Simulation summary

## Hg2Cd4S2Te3Se (space group Cm)
r2SCAN results
avg. NN distance at the Cd site (4 neighbors): 2.701 Å

## monoclinic MgCd3S2TeSe (space group Pm, monoclinic)
r2SCAN results
avg. NN distance at the Cd site (4 neighbors): 2.642 Å